{"compound": "Al replacing Si at the coincidence-lattice interface between Si-terminated CoSi₂(111) and N-terminated TaN(0001) in the WC structure", "system": "areal solute density 1/0.86 nm⁻², commensurate 7:12 surface cells, θ = 10.9°, ε(TaN) = -2.2%, -2.2%", "method": "r2SCAN", "remark": "not checked against measurements; an idealized interface, with no sites tried inside the TaN; a lower structure may exist; the clean interface may be only metastable", "segregation energy at the most stable site, relative to a substitutional site in bulk CoSi₂ (negative = favorable segregation) [eV]": -0.88}